Simulation summary

We ran DFT (r2SCAN) on monoclinic Al3 Co2 Cu1 in #12 (remark: doubtful) and found that its formation energy from the elements is -0.44 eV/atom.
We ran HSE06+BSE on trigonal Ba1 Hf1 O8 V2 in #164 and found that its binding energy of the first direct exciton is 1.319 eV, its E_opt (first bright exciton) is 3.578 eV and its n_BSE(589 nm) is 2.020.
When hexagonal ordered Mo₀.₄W₀.₆N in #187 is calculated with DFT (PBEsol), the bulk modulus B is 386 GPa.
We ran DFT (r2SCAN) on CdHgZnS3 in Imm2 and found that its lowest optical phonon frequency at Γ (imaginary shown as negative) is 28.43 1/cm, its lattice thermal conductivity at room temperature, averaged over x, y and z is 1.810 W m⁻¹ K⁻¹ and its κl,avg (300 K, no isotope scattering) is 1.843 W m⁻¹ K⁻¹.
When monoclinic Bi1 La1 Na2 S4 in #10 is calculated with DFT (PBEsol), the bulk modulus B is 42 GPa.
When trigonal Al1 Ga1 In1 P3 in #156 (+1.5% biaxial strain parallel to (0001)) is calculated with PET-OMAD-S (machine-learned potential), the ΔE vs. the undeformed cell is 4.643 meV/atom and the average in-plane stress (tensile positive) is 2.244 GPa.
When rhombohedral Al1 As3 P1 Sb3 in #160 is calculated with DFT (LDA), the average volume per atom is 28.2 Å³ per atom.
We ran DFT (PBEsol) on MnP-type PtGe in Pnma (-3% biaxial strain in the (001) plane) and found that its electronic DOS in a window of about ±0.2 eV centered on the Fermi energy is 0.294 states/eV per atom, its ΔE vs. the undeformed cell is 22.93 meV/atom and its average in-plane stress (tensile positive) is -7.454 GPa.